Simulation summary

[DFT-r2SCAN] amorphous In-Ga oxide (In:Ga = 1:1), Ga atom (neighbours O at 1.82, 1.83, 1.86 and 1.87 Å; nearest metal Ga at 3.16 Å; 3.92 Å from the defect) at an O vacancy holding one H (charge 0; as H on metal; the missing O was bonded to 3 In and 1 Ga; nearest metals Ga at 1.7 Å, In at 2.2 Å, In at 2.7 Å, In at 2.8 Å and Ga at 3.5 Å) (remark: a learned potential made the glass; this form is never the stable one in HSE06): net s spin on the atom (in its PAW sphere) = 0.006 electrons, net p spin on the atom (in its PAW sphere) = 0.006 electrons, net d spin on the atom (in its PAW sphere) = 0.001 electrons